DFT results

C4H6Ag2Mo4N6O13 (P-1) by r2SCAN+rVV10 shifted to the HSE06 gap => index of refraction at 36° to the a-axis for a wavelength of 589 nm 2.07, RI at 589 nm (55° from the c axis) 2.17, refractive index for 589 nm light polarised at an angle of 15° to the b-axis 2.26
GaAlTe$_3$ (Cc, monoclinic) by r2SCAN+rVV10 shifted to the HSE06 gap => index of refraction for 589 nm light polarized perpendicular to the bc-plane 3.34, refractive index n$_b$ at 589 nm 3.38, c-axis refractive index at 589 nm 3.77
C$_9$H$_6$N$_2$OS$_2$ (P$\bar{1}$, triclinic) by r2SCAN+rVV10 shifted to the HSE06 gap => index of refraction at 30° to the a-axis for a wavelength of 589 nm 1.63, RI at 589 nm (32° from the c axis) 2.20, RI (λ = 589 nm, close to the ac-plane normal) 3.08
C$_6$H$_4$Cu$_2$N$_2$S$_2$ (Ama2, orthorhombic) by r2SCAN+rVV10 shifted to the HSE06 gap => real part of the refractive index for E ∥ a at 589 nm 1.95, refractive index n$_b$ at 589 nm 2.07, c-axis refractive index at 589 nm 2.64
C$_{14}$H$_{18}$I$_2$N$_2$P$_2$ (P2$_1$, monoclinic) by r2SCAN+rVV10 shifted to the HSE06 gap => RI at 589 nm (15° from the c axis) 1.91, refractive index n$_b$ at 589 nm 2.33, index of refraction at 26° to the a-axis for a wavelength of 589 nm 2.44
ordered Cs$_{0.5}$K$_{0.5}$SnBi (P3m1, trigonal) by r2SCAN shifted to the HSE06 gap + SOC => ordinary index n$_o$ at 589 nm (E ⊥ c) 4.04, c-axis refractive index at 589 nm 3.11
(SOF$_3$)(AsF$_6$) (Pnma, orthorhombic) by r2SCAN+rVV10 shifted to the HSE06 gap => real part of the refractive index for E ∥ a at 589 nm 1.43, refractive index n$_b$ at 589 nm 1.41, c-axis refractive index at 589 nm 1.43
AgC$_2$N$_2$H$_4$S (P$\bar{1}$, triclinic) by r2SCAN+rVV10 shifted to the HSE06 gap => RI at 589 nm (16° from the c axis) 1.81, RI (λ = 589 nm, close to the ac-plane normal) 1.83, index of refraction at 27° to the a-axis for a wavelength of 589 nm 2.22
Pa(SO$_4$)$_2$Br (P$\bar{3}$m1, trigonal) by r2SCAN shifted to the HSE06 gap => ordinary index n$_o$ at 589 nm (E ⊥ c) 2.01, c-axis refractive index at 589 nm 2.44
MnTi$_2$(PO$_4$)$_3$ (R$\bar{3}$c, rhombohedral) by r2SCAN+U shifted to the HSE06 gap => ordinary index n$_o$ at 589 nm (E ⊥ c) 1.86, c-axis refractive index at 589 nm 1.54
CsRbFe2Se4 (C2) by r2SCAN+rVV10 shifted to the HSE06 gap => refractive index n$_b$ at 589 nm 2.48, index of refraction at 589 nm approximately perpendicular to the bc-plane 2.55, RI at 589 nm (7° from the c axis) 2.90
Ta2Ir2AlSb (I-42d) by r2SCAN shifted to the HSE06 gap => ordinary index n$_o$ at 589 nm (E ⊥ c) 4.85, c-axis refractive index at 589 nm 5.05